Simulation summary

With DFT (PBEsol), we obtain for the band of the Si-O stretch of OH bonded to Si (mixed with the bend of OH bonded to Si; motion of the slab's own bonds; the higher in wavenumber of 2 such; 3 modes per cell) at the reacting site after the step O-H* + HfCp2Me2 → O-Hf(C5H5)2Me* + CH4 on α-cristobalite SiO$_2$(101) surface with 4.9 single silanol groups per nm² (slab model with a cell area of 1.6 nm²) (remark: such values missed their lab check in r2SCAN+rVV10; the product may have lower forms) an ω$_{harm}$ (intensity-weighted mean) of 965 cm-1.